DFT results

formula, space group, case, functional, electronic density of states near the Fermi level (within about 0.4 eV) [states/eV per atom]
orthorhombic Ru2Cl5I, "Amm2, orthorhombic", "neutral point defect Xe_i, supercell of 32 atoms", optB86b-vdW, 0.626